Within DFT (PBE), the GaIn3As4(11-20) surface in R3m (8.6 Å slab) is found to have an electron affinity χ of 4.08 eV.
Within MS2, the hcp zinc metal(0001) surface in P63/mmc (12.4 Å slab) is found to have an electronic density of states near the Fermi level (within about 0.2 eV) of 0.198 states/eV per atom.
the In6P3SbAs2(10-10) surface in P31m (19.2 Å slab) was studied in PBE+D3(BJ), where its E_vac − E_VBM equals 4.66 eV.
A neutral vacant silicon site (Va_Si) (site 5 of 7) in Si7CGe6 in P1 (28-atom simulation cell) was studied in DFT (LDA), where its electronic density of states near the Fermi level (within about 0.4 eV) equals 0.178 states/eV per atom.
A neutral S vacancy (site 1 of 2) in TaS2 in R-3m (24-atom cell) was studied in PBE+D3(BJ), where its electronic density of states near the Fermi level (within about 0.4 eV) equals 0.445 states/eV per atom.
Bi substituting for Te in Sn2S3Te in P3m1 (1 in 4) was studied in PBE+D3(BJ), where its unit cell dimension a equals 3.709 angstrom, its c-axis length equals 12.50 angstrom, its average bond length at the dopant site (3 nearest neighbors) equals 2.968 angstrom and its lattice volume change on a per-atom basis equals 1.965 %.
Iridium on the cobalt site (Ir_Co) (14-fold site) in Ru2Co3Si5 in P4/mmm (1-in-12 replacement) was studied in r2SCAN+rVV10, where its electronic density of states near the Fermi level (within about 0.4 eV) equals 0.493 states/eV per atom.
Within DFT (LDA), Al2NP in R3m is found to have a calculated E_gap (HOMO-LUMO) of 0.000 eV.
the AlCu(0 1 0) surface in P21/m (6.8 Å slab) was studied in DFT (PBEsol), where its average nearest-neighbor distance ⟨dNN⟩ equals 2.437 angstrom, its film thickness t from the outermost nuclear positions equals 5.579 angstrom and its shortest interatomic distance equals 2.355 angstrom.
Al2NAs in P-4m2 was studied in DFT (PBEsol), where its unit cell dimension a equals 3.510 angstrom, its c-axis length equals 5.060 angstrom, its crystal density equals 3.806 g/cm³, its average nearest-neighbor distance ⟨dNN⟩ equals 2.081 angstrom and its average distance from Al to its 2 nearest neighbors equals 1.980 angstrom.
A neutral tin-on-gold antisite (Sn_Au) (next to 9 Au and 3 Sn) in Au5Sn in R32 (24-site supercell, μ_Sn at the Sn-rich limit) was studied in DFT (LDA) (remark: doubtful: it includes the strain energy of another functional's geometry), where its defect formation energy equals -0.16 eV.
Within DFT (PBE), the (100) surface of CoPdNi in I4mm (6.6 Å film) is found to have a surface formation energy of 1.91 J m-2.
the Ta2WSi6(0 0 1) surface in C222 (19.7 Å slab) was studied in DFT (PBE), where its surface formation energy equals 2.18 J m-2.
Within HSEsol, tin monocarbide in P63mc is found to have a calculated widest band gap in the vicinity of the Fermi level of 1.698 eV and a calculated E_gap (HOMO-LUMO) of 1.698 eV.
A sheet of GeSSe in P2/m (number of layers: 2) was studied in DFT (LDA), where its work function equals 5.73 eV.
TaV2Nb3N6 in P-62m was studied in DFT (PBE), where its heat of formation equals -1.14 eV per atom.